First-principles data

Mn on Al's site in wurtzite AlN (space group P63mc) (charge +2, 2 unpaired electrons) was studied in PBEsol, where its on-site force constant of Mn along the softest direction equals 25.0 eV/Å², its on-site force constant of Mn along the intermediate principal axis equals 29.6 eV/Å² and its on-site force constant of Mn along the stiffest direction equals 29.6 eV/Å².